1. amorphous Si3N4 with 4.3 NH2 and 4.3 NH per nm², reaction C2H3O2* + H2 → AcOH + H* at a full inhibitor layer of acetic acid (bound by AcOH + NH2* → C2H3O2* + NH3; 4.3 per nm²), 1.16 nm² cell, gas at 10 Pa: transition-state theory on HSE06-D3(BJ)//r2SCAN+rVV10 (remark: r2SCAN+rVV10 missed its lab check on layers' densities and losses; its edge-sharing tetrahedra may be unusually reactive; one patch of a glass that a learned potential made; the loss may only thin the layer; the slab has a lower form) log₁₀ of the net reaction rate per surface site (s⁻¹) at 150 °C, side reactions ignored -21.8, log₁₀ of the net reaction rate per surface site (s⁻¹) at 250 °C, side reactions ignored -17.4, log₁₀ of the net reaction rate per surface site (s⁻¹) at 350 °C, side reactions ignored -14.3, log₁₀ of the net reaction rate per surface site (s⁻¹) at 450 °C, side reactions ignored -12.1
2. amorphous SiO2 with 4.1 OH per nm², reaction [C2H3O2]* + Hf(MeCp)2Me(OMe) → Me* + [C2H3O2]Hf(MeCp)2(OMe) (Hf(MeCp)2Me(OMe) = methoxo(methyl)bis(methylcyclopentadienyl)hafnium) at a full inhibitor layer of acetic acid (bound by AcOH + OH* → C2H3O2* + H2O; 3.4 per nm²), less one molecule per cell,, 1.45 nm² cell, gas at 10 Pa: transition-state theory on ωB97M-V//r2SCAN+rVV10 (remark: not checked against measurements; an unconfirmed saddle; one patch of a glass that a learned potential made; the slab has a lower form; with estimated vibrations) decadic logarithm of the rate coefficient in s⁻¹ for reaction out of the adsorbed state at 250 °C -7.1
3. P42/nmc ZrO₂ containing 6.25 cation% Al, 6.25 cation% Gd and compensating vacancies on 3.12% of O sites, zero external stress, random alloy modelled by one Zr₂₈Al₂Gd₂O₆₂ SQS: r2SCAN+rVV10 (remark: this method missed its lab check) orientationally averaged static dielectric constant, clamped cell 32.7, smallest principal component of the clamped static dielectric tensor 28.3, intermediate principal clamped static permittivity ε^S 30.3, highest principal static relative permittivity at constant strain 39.4
4. amorphous In-Ga-O with In:Ga = 3:1, O atom (bonded to 1 In and 2 Ga; 2.83 Å from the defect) at an O vacancy holding one H (charge +1; as H on metal; the missing O was bonded to 2 In and 2 Ga; nearest metals Ga at 2.0 Å, In at 2.1 Å, Ga at 2.3 Å, In at 2.7 Å and Ga at 3.3 Å): r2SCAN meta-GGA (remark: such values missed their lab check; a learned potential made the glass) C_Q(¹⁷O) 4.81 MHz, ηQ 0.40
5. SiBCN glass (H atomic fraction 8%, model stoichiometry Si₂₈B₂₄N₅₄C₈H₁₀), reaction Si-C + HBr → Si-Br + H-C of one molecule with one Si-C bond, at one 1.89 Å bond picked for a low transition state and as typical, with the attacked Si bonded to 2 N and 2 C, and the leaving C to 1 B and 3 Si at angles of 81°, 103° and 115° to the bond: rev-vdW-DF2 on r2SCAN+rVV10 geometries (remark: the same calculation in r2SCAN+rVV10 missed its lab check on reaction energies; the glass is a bond-switching model; other bonds change too; this glass's gap and easiest reactions may be those of defects; the molecule splits at another bond first) energy of the product minus that of the free molecule plus the empty glass -0.09 eV
6. bare (0001) face of ruthenium, reaction BuPO3H2 → C4H10O3P* + H* (by C-H scission; BuPO3H2 = butylphosphonic acid), 1.01 nm² supercell, gas pressure 10 Pa: transition-state theory on r2SCAN+rVV10 (remark: this method missed its lab check on sticking probabilities; assumes that the H is carried off; crowded by its periodic images; with estimated vibrations) log₁₀ of the net reaction rate per surface site (s⁻¹) at 150 °C, side reactions ignored 4.3, log₁₀ of the net reaction rate per surface site (s⁻¹) at 250 °C, side reactions ignored 4.3, log₁₀ of the net reaction rate per surface site (s⁻¹) at 350 °C, side reactions ignored 4.3, log₁₀ of the net reaction rate per surface site (s⁻¹) at 450 °C, side reactions ignored 4.2
7. dication [W(OH)₂(H₂O)₄]²⁺ in water, octahedral coordination, spin triplet: ωB97M-V/SMD//B3LYP-D4 with no outer waters minimum tungsten–hydroxide Wiberg bond index 0.93, largest Wiberg index between tungsten and any coordinated OH⁻ 0.95, minimum W–water Wiberg bond order 0.30, largest W–water Wiberg bond order 0.40
8. Al(NMe2)3 adsorbed on Si0.5Ge0.5(100)-(2×1), with one H on each dimer atom, coverage 0.82 per nm², reacted: 1 of its N on 1 Si, its Al on 1 Ge, inserted into a surface bond, and in the surface 1 Ge-Si bond opened: HSE06-D3//r2SCAN+rVV10 (remark: not checked against measurements; one random arrangement of the alloy; counts from the monomer, though the vapour can be largely dimers; other products may be lower) reactive chemisorption energy, gas-phase reference (negative = exothermic) -1.13 eV